{"compound": "BP (F-43m) with Si on 3.12% of the P sites (1.3×10²¹ cm⁻³)", "system": "periodic array of neutral dopants, at the undoped r2SCAN lattice, no spin-orbit coupling", "method": "TASK on r²SCAN geometries", "remark": "not checked against measurements", "number of mobile holes per impurity atom": 1}
{"compound": "SiGe:V (F-43m, N_V = 3.7×10²⁰ cm⁻³, 1.56% of Si sites)", "system": "ordered alloy, periodic array of neutral dopants, at the undoped r2SCAN lattice, no spin-orbit coupling", "method": "LAK on r²SCAN geometries", "remark": "not checked against measurements", "number of mobile holes per impurity atom": 1}
{"compound": "GaP (space group F-43m) doped with 7.7×10²⁰ cm⁻³ Ge occupying 3.12% of the P sublattice", "system": "periodic array of neutral dopants, at the undoped r2SCAN lattice, no spin-orbit coupling", "method": "LAK on r²SCAN geometries", "remark": "not checked against measurements", "number of mobile holes per impurity atom": 1}
{"compound": "C-substituted AlP (F-43m, P-site dopant fraction 6.25%, dopant concentration 1.5×10²¹ cm⁻³)", "system": "periodic array of neutral dopants, at the undoped r2SCAN lattice, no spin-orbit coupling", "method": "r²SCAN", "remark": "not checked against measurements", "number of mobile holes per impurity atom": 1}
{"compound": "Fd-3m germanium host with zinc impurities at 3.12% occupancy of the Ge site (1.4×10²¹ cm⁻³)", "system": "periodic array of neutral dopants, at the undoped r2SCAN lattice, no spin-orbit coupling, conduction band edge taken at L", "method": "HSE06 on r²SCAN geometries", "remark": "not checked against measurements", "number of mobile holes per impurity atom": 2}
{"compound": "AlSb (space group F-43m) doped with 5.4×10²⁰ cm⁻³ C occupying 3.12% of the Sb sublattice", "system": "periodic array of neutral dopants, at the undoped r2SCAN+rVV10 lattice, no spin-orbit coupling", "method": "r²SCAN", "remark": "not checked against measurements", "number of mobile holes per impurity atom": 1}
{"compound": "AlSb (F-43m) with Ge on 3.12% of the Sb sites (5.4×10²⁰ cm⁻³)", "system": "periodic array of neutral dopants, at the undoped r2SCAN+rVV10 lattice, no spin-orbit coupling", "method": "HSE06 on r²SCAN geometries", "remark": "not checked against measurements", "number of mobile holes per impurity atom": 1, "calculated Eg (undoped host) [eV]": 1.739}
{"compound": "2H-WS2 (P63/mmc) substitutionally doped with antimony to 3.7×10²⁰ cm⁻³ (1% of the sulfur sites)", "system": "bulk layered crystal, periodic array of neutral dopants, at the undoped r2SCAN+rVV10 lattice, no spin-orbit coupling", "method": "LAK on r²SCAN+rVV10 geometries", "remark": "not checked against measurements", "number of mobile holes per impurity atom": 1}
{"compound": "InP (F-43m) with Hg on 1.56% of the In sites (3.1×10²⁰ cm⁻³)", "system": "periodic array of neutral dopants, at the undoped r2SCAN+rVV10 lattice, no spin-orbit coupling", "method": "LAK on r²SCAN geometries", "remark": "not checked against measurements", "number of mobile holes per impurity atom": 1}
{"compound": "InAlP2 (P-4m2) containing 1.4×10²¹ Be atoms/cm³ in place of 12.5% of the Al atoms", "system": "ordered alloy, periodic array of neutral dopants, at the undoped r2SCAN lattice, no spin-orbit coupling", "method": "HSE06 on r²SCAN geometries", "remark": "not checked against measurements", "number of mobile holes per impurity atom": 1, "calculated Eg (undoped host) [eV]": 2.266}
{"compound": "InAlP2 (P-4m2) containing 1.4×10²¹ Zn atoms/cm³ in place of 12.5% of the Al atoms", "system": "ordered alloy, periodic array of neutral dopants, at the undoped r2SCAN lattice, no spin-orbit coupling", "method": "TASK on r²SCAN geometries", "remark": "not checked against measurements", "number of mobile holes per impurity atom": 1}
{"compound": "AlAs (F-43m) with Ge on 3.12% of the As sites (6.8×10²⁰ cm⁻³)", "system": "periodic array of neutral dopants, at the undoped r2SCAN lattice, no spin-orbit coupling", "method": "TASK on r²SCAN geometries", "remark": "not checked against measurements", "number of mobile holes per impurity atom": 1}
{"compound": "Mg-substituted GaSb (F-43m, Ga-site dopant fraction 6.25%, dopant concentration 1.1×10²¹ cm⁻³)", "system": "periodic array of neutral dopants, at the undoped r2SCAN+rVV10 lattice, no spin-orbit coupling", "method": "TASK on r²SCAN geometries", "remark": "not checked against measurements", "number of mobile holes per impurity atom": 1}
{"compound": "Ca-substituted InAs (F-43m, In-site dopant fraction 6.25%, dopant concentration 1.1×10²¹ cm⁻³)", "system": "periodic array of neutral dopants, at the undoped r2SCAN+rVV10 lattice, no spin-orbit coupling", "method": "HSE06 on r²SCAN geometries", "remark": "not checked against measurements", "number of mobile holes per impurity atom": 1, "calculated Eg (undoped host) [eV]": 0.377}
{"compound": "GaAlAs2 (P-4m2) with Mg on 12.5% of the Al sites (1.4×10²¹ cm⁻³)", "system": "ordered alloy, periodic array of neutral dopants, at the undoped r2SCAN lattice, no spin-orbit coupling", "method": "r²SCAN", "remark": "not checked against measurements", "number of mobile holes per impurity atom": 1}